compound, system, functional, remark, result
atomic H adsorbed on Mo(110) precovered with 5.3 CH3 per nm², 1.12 nm² cell, rev-vdW-DF2, this method missed its lab check on clean surfaces, formation energy w.r.t. H2 gas -0.63 eV; shift in adsorption energy vs. the clean surface (positive if weaker) 0.07 eV
adsorbed CCCC(C)O on Al-terminated θ-CuAl2(001), -, RPBE//rev-vdW-DF2, the same calculation in rev-vdW-DF2 missed its lab check; the surface itself rearranges, "formation energy referenced to gas-phase CH4, H2O and H2 9.42 eV"